[r²SCAN+rVV10] Cu₂CdSiTeSe₃ (space group Cm), (0 0 1) facet (remark: may be polar): surface formation energy = 0.8 J m-2